hydroxylated monoclinic HfO$_2$(-111) slab carrying 2.3 terminal OH groups, 2.3 bridging OH groups and 2.3 H$_2$O molecules per square nanometer of surface, surface O atom (bonded to 2 H and Hf; donating an H bond to O; 0.2 Å below the adsorbate-free surface's top heavy atom) beside intact adsorbed RuO4, coverage 0.76 per nm² / r2SCAN on r2SCAN+rVV10 geometries (remark: a bond of the surface opens) / Bader charge on O in the ground state: -1.31 e / Bader charge of O with the core hole (hole charge included): -0.98 e
pristine β-Ga$_2$O$_3$(010), surface O atom (bonded to 2 Ga, and to W of the adsorbate; 0.2 Å below the adsorbate-free surface's top heavy atom) beside reacted WF6 (split into F5W (on Ga and O) and F (on Ga)), coverage 0.73 per nm² / r2SCAN on r2SCAN+rVV10 geometries (remark: the surface is metastable, as it has a lower form; other products may be lower) / Bader charge on O in the ground state: -1.21 e / Bader charge of O with the core hole (hole charge included): -0.76 e
dried a-SiO$_2$ with strained, exposed Si atoms and 1.4 free OH groups per nm², surface O atom (bonded to 2 Si, and to Zr of the adsorbate; 0.7 Å below the adsorbate-free surface's top heavy atom) beside intact adsorbed Zr(NMe2)4, coverage 0.69 per nm² / r2SCAN on r2SCAN+rVV10 geometries (remark: one small patch, and a learned potential made the glass; the surface is metastable, as it has a lower form) / Bader charge on O in the ground state: -1.51 e / Bader charge of O with the core hole (hole charge included): -0.91 e
monoclinic zirconia, $\mathrm{Sc_{Zr}}$–$\mathrm{V_{O}}$ pair, charge -1, on the O site with 4 Zr at 2.15 to 2.27 Å / r2SCAN meta-GGA (remark: the vacancy's electrons may be shared out unevenly) / Bader partial charge q on one oxygen atom lying 2.1 Å from the defect center: -1.38 e / Bader partial charge q on one oxygen atom lying 2.2 Å from the defect center: -1.38 e / Bader partial charge q on one oxygen atom lying 2.3 Å from the defect center: -1.30 e / Bader partial charge q on one oxygen atom lying 2.4 Å from the defect center: -1.30 e / net Bader charge of one zirconium atom located 2.7 Å from the center of the defect, for the lower-valued of 2 kinds of site there: 2.08 e / partial charge q from Bader analysis of one Zr atom 2.7 Å away from the defect center, the higher in signed value of 2 types there: 2.38 e
hafnium silicate in I4$_1$/amd, No. 141, $\mathrm{F_{O}}$–$\mathrm{V_{Si}}$ pair, charge -3, atom: O with 2 Hf at 1.92 to 1.97 Å, 1.8 Å from the defect / r2SCAN meta-GGA / ground-state Bader charge of O: -1.16 e / O Bader charge variation ΔQ with respect to the perfect lattice: 0.32 e